Computed values

formula  case  theory  remark  result
freestanding (010)-oriented HfO2 thin film 6 cation layers thick, cut from the ferroelectric orthorhombic Pca2_1 phase  polar axis c, 2×1 cell, bare, doped with 1 La for Hf and 1 interstitial H per 53 Å² cell, dopants in the middle layers  r2SCAN on r2SCAN+rVV10 geometries  not checked against measurements; its sign can depend on which middle layer the dopants took  vacuum-level offset relative to its undoped value (high-E_vac face minus low-E_vac face, labelled prior to doping) -0.71 eV
a free-standing (101) film of 6 cation layers cut from tetragonal (P42/nmc) HfO2  indexed on a 3.6 × 3.6 × 5.2 Å cell, with 2 H2O taken up on each face, doped with 2 Y for Hf and 1 O vacancy per 45 Å² cell, dopants in the outermost cation layer at the face with the lower vacuum level before doping  r2SCAN on r2SCAN+rVV10 geometries  not checked against measurements; includes the doped film's leaving its phase; sensitive to the arrangement of H  vacuum-level offset relative to its undoped value (high-E_vac face minus low-E_vac face, labelled prior to doping) 3.16 eV
a free-standing (001) film of 6 cation layers cut from monoclinic (P21/c) Hf0.5Zr0.5O2  Hf and Zr in alternate planes, 2×1 cell, bare, doped with 1 Y for Hf and 1 interstitial H per 53 Å² cell, dopants in the middle layers  r2SCAN+rVV10  not checked against measurements; its sign can depend on which middle layer the dopants took  vacuum-level offset relative to its undoped value (high-E_vac face minus low-E_vac face, labelled prior to doping) -0.29 eV
free-standing (-111) slab of monoclinic (P21/c) Hf0.5Zr0.5O2 with 6 cation layers  Hf and Zr in alternate planes, with 2 H2O taken up on each face, doped with 2 Gd for Hf and 1 O vacancy per 44 Å² cell, dopants in the outermost cation layer at the face with the higher vacuum level before doping  LDA on r2SCAN+rVV10 geometries  not checked against measurements; sensitive to the arrangement of H  vacuum-level offset relative to its undoped value (high-E_vac face minus low-E_vac face, labelled prior to doping) -1.47 eV
free-standing HfO2 slab (parent phase: tetragonal P42/nmc, orientation: (101), cation layers: 6)  indexed on a 3.6 × 3.6 × 5.2 Å cell, with 2 H2O taken up on each face, doped with 2 N for O and 1 O vacancy per 45 Å² cell, dopants in the second cation layer at the face with the lower vacuum level before doping  r2SCAN+rVV10  not checked against measurements; includes the doped film's leaving its phase; sensitive to the arrangement of H  vacuum-level offset relative to its undoped value (high-E_vac face minus low-E_vac face, labelled prior to doping) 0.18 eV
a free-standing (111) film of 6 cation layers cut from polar orthorhombic (Pca21) Hf0.5Zr0.5O2  polar axis c, Hf and Zr in alternate planes, with 1 × (OH⁻ added on the positive face and H⁺ added on the negative face), doped with 1 Si for Hf per 45 Å² cell, dopants in the outermost cation layer at the polarization's negative face  LDA on r2SCAN+rVV10 geometries  not checked against measurements; includes a lasting rearrangement of the host; sensitive to the arrangement of H  E_vac offset change vs. undoped film (P+ face minus P− face) -0.88 eV
free-standing (-111) slab of monoclinic (P21/c) HfO2 with 6 cation layers  with 2 H2O taken up on each face, doped with 1 Ti for Hf per 44 Å² cell, dopants in the outermost cation layer  LDA on r2SCAN+rVV10 geometries  not checked against measurements; sensitive to the arrangement of H  vacuum-level step change ΔΔE_vac (doped minus undoped, dopant side minus opposite side) 0.14 eV
freestanding (111)-oriented ZrO2 thin film 6 cation layers thick, cut from the ferroelectric orthorhombic Pca2_1 phase  polar axis c, with 1 × (OH⁻ added on the positive face and H⁺ added on the negative face), doped with 1 Ge for Zr per 46 Å² cell, dopants in the middle layers  r2SCAN on r2SCAN+rVV10 geometries  not checked against measurements; sensitive to the arrangement of H; its sign can depend on which middle layer the dopants took  E_vac offset change vs. undoped film (P+ face minus P− face) 0.31 eV